Calculated properties

When Al₂Ac (P6/mmm, no. 191) is calculated with r²SCAN, from the Fermi surface, the average unscreened plasma frequency is 3.72 eV.
We ran r²SCAN, from the Fermi surface on Al₃Ru₂Ni (Cmmm, no. 65) and found that its average unscreened plasma frequency is 4.93 eV.